Relaxed structures from a DFT study of SiHMe3 adsorbed on bare In0.5Ga0.5As(110)

They can include metastable forms and reference structures, such as a clean host or a free molecule. Learned potentials proposed many of the starting structures, and made any amorphous part.

A slab (As30C3Ga15H10In15Si), relaxed in r2SCAN+rVV10 with the first 24 atoms held:
74
Lattice="10.1604 0 0 -0.0606 14.3474 0 0 0 30" pbc="T T F"
As 9.29 2.441 5
As 2.495 7.223 5.001
As 5.863 12.005 5.002
As 2.868 0.101 5.187
As 6.235 4.884 5.186
As 9.6 9.665 5.185
In 0.324 0.246 5.726
In 3.692 5.027 5.726
In 7.057 9.808 5.729
Ga 7.025 2.679 5.833
Ga 0.23 7.46 5.834
Ga 3.598 12.243 5.835
As 5.894 1.146 7.337
In 0.028 3.471 7.277
As 9.26 5.927 7.338
In 3.393 8.253 7.279
As 2.467 10.711 7.339
In 6.761 13.036 7.279
Ga 3.418 1.101 7.382
Ga 6.785 5.884 7.382
Ga -0.008 10.668 7.379
As 2.648 3.445 7.492
As 6.013 8.226 7.495
As 9.381 13.01 7.493
As 5.929 4.764 9.437
As 9.292 9.552 9.434
As 2.501 14.335 9.441
In 6.846 2.303 9.49
As 9.471 2.274 9.532
Ga 3.445 4.685 9.486
In 0.053 7.095 9.482
As 2.678 7.051 9.535
Ga 6.809 9.474 9.483
As 6.041 11.838 9.535
In 3.417 11.877 9.485
Ga 0.017 14.258 9.485
As 2.541 3.516 11.477
As 5.903 8.3 11.473
As 9.275 13.1 11.469
As 6.068 1.019 11.642
Ga 0.078 3.458 11.584
As 9.443 5.804 11.628
Ga 3.437 8.24 11.587
As 2.637 10.581 11.629
Ga 6.815 13.027 11.582
In 3.437 1.054 11.71
In 6.817 5.846 11.691
In 0.011 10.643 11.685
Ga 7.14 2.603 13.14
Ga 0.336 7.387 13.132
Ga 3.683 12.166 13.137
In 3.67 5.04 13.239
In 7.039 9.816 13.235
In 0.236 0.198 13.345
As 9.486 2.615 13.765
As 2.679 7.386 13.784
As 6.032 12.155 13.766
As 6.14 4.653 13.968
As 9.509 9.442 13.965
As 2.698 14.209 13.976
H 9.245 13.539 14.885
H 6.662 0.15 15.809
H 7.735 1.531 16.133
C 7.474 0.516 16.442
Si 8.892 13.734 16.366
H 7.657 11.6 16.512
H 0.523 1.121 16.734
H 9.374 11.352 16.85
C 8.53 12.026 17.009
H 1.111 13.858 17.063
C 0.29 0.147 17.169
H 7.101 0.569 17.468
H 8.323 12.067 18.082
H 0.108 0.295 18.236

A slab (As30C3Ga15H10In15Si), relaxed in r2SCAN+rVV10 with the first 24 atoms held:
74
Lattice="10.1604 0 0 -0.0606 14.3474 0 0 0 30" pbc="T T F"
As 9.29 2.441 5
As 2.495 7.223 5.001
As 5.863 12.005 5.002
As 2.868 0.101 5.187
As 6.235 4.884 5.186
As 9.6 9.665 5.185
In 0.324 0.246 5.726
In 3.692 5.027 5.726
In 7.057 9.808 5.729
Ga 7.025 2.679 5.833
Ga 0.23 7.46 5.834
Ga 3.598 12.243 5.835
As 5.894 1.146 7.337
In 0.028 3.471 7.277
As 9.26 5.927 7.338
In 3.393 8.253 7.279
As 2.467 10.711 7.339
In 6.761 13.036 7.279
Ga 3.418 1.101 7.382
Ga 6.785 5.884 7.382
Ga -0.008 10.668 7.379
As 2.648 3.445 7.492
As 6.013 8.226 7.495
As 9.381 13.01 7.493
As 5.93 4.766 9.436
As 9.291 9.551 9.434
As 2.501 14.334 9.441
In 6.851 2.31 9.485
As 9.475 2.272 9.53
Ga 3.448 4.688 9.484
In 0.049 7.093 9.485
As 2.675 7.051 9.533
Ga 6.807 9.471 9.486
As 6.045 11.836 9.536
In 3.42 11.877 9.483
Ga 0.015 14.255 9.487
As 2.545 3.523 11.475
As 5.903 8.289 11.47
As 9.266 13.089 11.485
As 6.089 1.032 11.627
Ga 0.08 3.463 11.577
As 9.433 5.802 11.629
Ga 3.439 8.235 11.586
As 2.639 10.577 11.624
Ga 6.797 13.036 11.584
In 3.467 1.069 11.688
In 6.804 5.825 11.705
In 0.014 10.632 11.689
Ga 0.336 7.38 13.133
Ga 3.692 12.156 13.127
In 0.315 0.267 13.237
In 7.038 9.806 13.228
Ga 7.106 2.511 13.292
In 3.676 5.035 13.25
As 9.511 2.62 13.76
As 2.679 7.383 13.781
As 6.034 12.146 13.767
As 6.141 4.656 13.983
As 9.506 9.434 13.965
As 2.721 14.212 13.96
H 6.606 1.402 14.801
H 8.196 13.472 15.604
H 9.3 0.476 16.122
Si 6.902 1.088 16.281
C 8.309 14.287 16.323
H 5.089 13.697 16.42
H 8.124 3.209 16.665
H 4.489 0.938 16.817
C 5.357 0.288 16.936
C 7.265 2.709 17.117
H 6.413 3.389 17.064
H 8.395 13.837 17.316
H 5.481 0.073 18.002
H 7.493 2.534 18.172

A slab (As30C3Ga15H10In15Si), relaxed in r2SCAN+rVV10 with the first 24 atoms held:
74
Lattice="10.1604 0 0 -0.0606 14.3474 0 0 0 30" pbc="T T F"
As 9.29 2.441 5
As 2.495 7.223 5.001
As 5.863 12.005 5.002
As 2.868 0.101 5.187
As 6.235 4.884 5.186
As 9.6 9.665 5.185
In 0.324 0.246 5.726
In 3.692 5.027 5.726
In 7.057 9.808 5.729
Ga 7.025 2.679 5.833
Ga 0.23 7.46 5.834
Ga 3.598 12.243 5.835
As 5.894 1.146 7.337
In 0.028 3.471 7.277
As 9.26 5.927 7.338
In 3.393 8.253 7.279
As 2.467 10.711 7.339
In 6.761 13.036 7.279
Ga 3.418 1.101 7.382
Ga 6.785 5.884 7.382
Ga -0.008 10.668 7.379
As 2.648 3.445 7.492
As 6.013 8.226 7.495
As 9.381 13.01 7.493
As 5.925 4.766 9.437
As 9.294 9.546 9.435
As 2.501 14.332 9.434
In 6.853 2.31 9.482
As 9.476 2.272 9.534
Ga 3.439 4.69 9.486
In 0.05 7.086 9.488
As 2.675 7.056 9.536
Ga 6.809 9.474 9.484
As 6.043 11.837 9.535
In 3.418 11.874 9.488
Ga 0.017 14.256 9.485
As 2.533 3.523 11.478
As 5.899 8.302 11.474
As 9.279 13.095 11.47
As 6.076 1.023 11.627
Ga 0.067 3.436 11.606
As 9.438 5.788 11.632
Ga 3.434 8.244 11.59
As 2.642 10.589 11.641
Ga 6.818 13.03 11.581
In 3.448 1.071 11.682
In 6.813 5.846 11.692
In 0.014 10.639 11.685
Ga 7.135 2.595 13.141
Ga 0.332 7.374 13.131
Ga 3.703 12.182 13.136
In 3.671 5.04 13.24
In 7.026 9.828 13.232
In 0.255 0.176 13.351
As 9.474 2.58 13.795
As 2.674 7.385 13.784
As 6.047 12.175 13.775
As 2.729 14.241 13.946
As 6.141 4.651 13.967
As 9.494 9.426 13.954
H 9.56 13.27 14.916
H 1.012 11.044 16.039
H 2.023 12.472 16.327
Si 9.773 13.047 16.421
H 8.086 11.248 16.547
C 1.107 11.959 16.627
H 0.813 0.875 16.762
H 7.334 12.822 16.822
H 9.229 1.043 16.98
C 8.221 12.22 17.026
C 10.083 0.388 17.166
H 1.209 11.675 17.678
H 8.286 12.058 18.106
H 0.053 0.304 18.248

A slab (As30C3Ga15H10In15Si), relaxed in r2SCAN+rVV10 with the first 24 atoms held:
74
Lattice="10.1604 0 0 -0.0606 14.3474 0 0 0 30" pbc="T T F"
As 9.29 2.441 5
As 2.495 7.223 5.001
As 5.863 12.005 5.002
As 2.868 0.101 5.187
As 6.235 4.884 5.186
As 9.6 9.665 5.185
In 0.324 0.246 5.726
In 3.692 5.027 5.726
In 7.057 9.808 5.729
Ga 7.025 2.679 5.833
Ga 0.23 7.46 5.834
Ga 3.598 12.243 5.835
As 5.894 1.146 7.337
In 0.028 3.471 7.277
As 9.26 5.927 7.338
In 3.393 8.253 7.279
As 2.467 10.711 7.339
In 6.761 13.036 7.279
Ga 3.418 1.101 7.382
Ga 6.785 5.884 7.382
Ga -0.008 10.668 7.379
As 2.648 3.445 7.492
As 6.013 8.226 7.495
As 9.381 13.01 7.493
As 5.925 4.767 9.437
As 9.294 9.547 9.436
As 2.5 14.333 9.434
In 6.852 2.31 9.482
As 9.475 2.273 9.534
Ga 3.439 4.69 9.486
In 0.05 7.088 9.487
As 2.675 7.057 9.536
Ga 6.809 9.475 9.484
As 6.042 11.838 9.535
In 3.417 11.875 9.488
Ga 0.016 14.257 9.485
As 2.532 3.523 11.478
As 5.899 8.304 11.474
As 9.278 13.097 11.47
As 6.074 1.024 11.627
Ga 0.067 3.439 11.604
As 9.438 5.791 11.633
Ga 3.434 8.245 11.59
As 2.641 10.59 11.64
Ga 6.816 13.031 11.581
In 3.447 1.071 11.683
In 6.813 5.848 11.692
In 0.013 10.641 11.686
Ga 7.134 2.597 13.14
Ga 0.331 7.377 13.132
Ga 3.701 12.183 13.136
In 3.67 5.041 13.239
In 7.026 9.83 13.233
In 0.253 0.18 13.35
As 9.473 2.584 13.792
As 2.673 7.387 13.785
As 6.046 12.176 13.775
As 2.726 14.24 13.947
As 6.14 4.652 13.967
As 9.495 9.43 13.956
H 9.548 13.292 14.92
H 0.959 11.062 16.097
H 1.991 12.483 16.345
Si 9.751 13.096 16.429
H 8.035 11.326 16.579
H 0.823 0.911 16.736
C 1.069 11.991 16.66
H 7.307 12.916 16.819
H 9.242 1.111 16.946
C 8.183 12.304 17.041
C 10.084 0.445 17.146
H 1.17 11.734 17.718
H 8.238 12.162 18.124
H 0.05 0.378 18.23
